First-principles data

Task: estimate the PBEsol result for Na2SeO4 (sodium selenate) [No. 63] (uniaxial strain ∥ [010]: +1.5%).
Answer: hole effective mass (harmonic mean over directions) 3.253 m0, strain energy 0.471 meV/atom and σ (uniaxial, tension positive) 0.918 GPa

Task: estimate the PBEsol result for HgCd6S7 [R3m].
Answer: hole effective mass (harmonic mean over directions) 0.282 m0

Task: estimate the HSE06+D3(BJ) result for Ga2SSeTe [No. 6] (remark: doubtful).
Answer: hole effective mass (harmonic mean over directions) 0.445 m0

Q: What does PBEsol give for Cd3Zn2STe4 [No. 8] (at 2 GPa)?
A: The hole effective mass (harmonic mean over directions) is 0.182 m0.

Task: estimate the rVV10 result for C4H10N2O2 [No. 62] ((100) biaxial strain, ε = +0.8%).
Answer: hole effective mass (harmonic mean over directions) 3.134 m0, strain energy 0.184 meV/atom and mean in-plane stress σ_∥ (positive = tensile) 0.373 GPa

Task: estimate the LDA result for BaHOBr [No. 186] (remark: doubtful).
Answer: hole effective mass (harmonic mean over directions) 1.796 m0

Q: What does SG4 give for Ca5Bi2OSe [No. 123]?
A: The hole effective mass (harmonic mean over directions) is 0.160 m0, the Voigt–Reuss–Hill shear modulus is 31.31 GPa, the modulus of elasticity (Hill average) is 77.25 GPa, the elastic stiffness constant C11 is 96.51 GPa and the elastic stiffness constant C12 is 24.47 GPa.

Q: What does LDA give for BAlN2 [Pca21] (+3% biaxial strain in the (001) plane, other dimensions held)?
A: The hole effective mass (harmonic mean over directions) is 0.684 m0.

Task: estimate the PBEsol result for KYbBr3 [No. 221] ((111) biaxial strain, ε = +1.5%) (remark: doubtful).
Answer: hole effective mass (harmonic mean over directions) 1.302 m0

Task: estimate the r²SCAN result for BaSrCa4P2Bi2 [No. 107] (remark: doubtful).
Answer: hole effective mass (harmonic mean over directions) 0.604 m0

Q: What does HSE06 give for Sr4ZnCdGe4O2S12 [P-4] (remark: doubtful)?
A: The hole effective mass (harmonic mean over directions) is 1.649 m0.

Q: What does SG4 give for Mg3Cd2HgSe6 [No. 156]?
A: The hole effective mass (harmonic mean over directions) is 0.291 m0, the Voigt–Reuss–Hill shear modulus is 13.57 GPa, the modulus of elasticity (Hill average) is 37.29 GPa, the elastic stiffness constant C11 is 69.23 GPa and the elastic stiffness constant C12 is 43.12 GPa.

Task: estimate the rev-vdW-DF2 result for Pb2SeTe [Pmn21] (remark: doubtful).
Answer: hole effective mass (harmonic mean over directions) 0.140 m0

Task: estimate the rev-vdW-DF2 result for BaIn2O4 [No. 166] (+1.8% shear, axes [1-100] and [11-20]) (remark: doubtful).
Answer: hole effective mass (harmonic mean over directions) 2.711 m0

Q: What does PBEsol give for Rb2PdH6 [Fm-3m] (+0.5% biaxial strain in the (001) plane) (remark: doubtful)?
A: The hole effective mass (harmonic mean over directions) is 2.175 m0.

Task: estimate the revTPSS result for Mg3Ga3Si2SbO14 [No. 150].
Answer: hole effective mass (harmonic mean over directions) 3.092 m0

Task: estimate the r2SCAN+SOC result for LuAgMo2O8 [P-3m1] (at 15 GPa).
Answer: hole effective mass (harmonic mean over directions) 3.163 m0

Q: What does GLLB-SC give for Rb2TeCl4Br2 [I4/mmm] (-1.6% uniaxial strain along [110])?
A: The hole effective mass (harmonic mean over directions) is 1.597 m0.

Q: What does r2SCAN+D3(BJ) give for CaSn2ZnO4 [No. 44]?
A: The hole effective mass (harmonic mean over directions) is 0.497 m0.

Task: estimate the PBEsol result for Cu2InGaS4 [No. 121] (at 6 GPa).
Answer: hole effective mass (harmonic mean over directions) 0.272 m0

Task: estimate the r²SCAN result for MgHgCdSe3 [P3m1].
Answer: hole effective mass (harmonic mean over directions) 0.253 m0

Q: What does PBEsol give for PbSbSe2I [No. 12] (at 1.5 GPa)?
A: The hole effective mass (harmonic mean over directions) is 0.465 m0.

Task: estimate the PBEsol result for ScNaSnS4 [No. 74] (lattice parameters set to ScAgSnS4 values) (remark: doubtful).
Answer: hole effective mass (harmonic mean over directions) 0.538 m0

Q: What does PBEsol give for Sr6TeS4Se [No. 12] (at 1.5 GPa)?
A: The hole effective mass (harmonic mean over directions) is 0.471 m0.